Computed values

GeTe [R3m] (polar rhombohedral structure, in compression along [2-1-10], other stresses relaxed) was studied in r2SCAN meta-GGA, where its stiffness of the softest long-wavelength acoustic wave (at 12% compressive strain) equals 4.0 GPa.
Within r2SCAN meta-GGA, cubic CuI [F-43m] (sheared along [1-10] on (111), cell otherwise free to relax) is found to have a stiffness of the softest long-wavelength acoustic wave (at 35% shear strain) of 1.4 GPa.